Simulation summary

At the r²SCAN molecular dynamics level, the recoil ejection of Si(OH)2 from the surface of α-quartz SiO2(0001) with 9.7 geminal silanols per nm² (Si(OH)2 with 2 Si-O bonds to the surface given a translational kick straight out along the normal, its Si starting 1.00 Å under the highest atom, in a 1.44 nm² cell at 0 K) (remark: not checked against measurements; may be off, as the trajectory didn't conserve energy well) shows an outward kinetic energy left to the SiO(OH)2 once it has escaped (estimated after a recoil of 17.04 eV) of 0.17 eV.